crystal	case	functional	remark	ΔE_el for the reaction [eV]	Gibbs free energy of reaction at 200 °C and 1 bar partial pressure of each gas [eV]	Gibbs free energy of reaction at 300 °C and 1 bar partial pressure of each gas [eV]	Gibbs free energy of reaction at 400 °C and 1 bar partial pressure of each gas [eV]
the reaction Rh(hfac)(CO)2(g) + 1/2 Al(CH3)3(g) → Rh(s) + 1/2 Al(hfac)(CH3)2(g) + 1/2 Hhfac(g) + 1/4 C2H4(g) + 2 CO(g)	Hhfac: hexafluoroacetylacetone (enol), hfac: hexafluoroacetylacetonate	rev-vdW-DF2	this method missed its lab check, putting depositions too far uphill	0.45	-0.80	-1.04	-1.28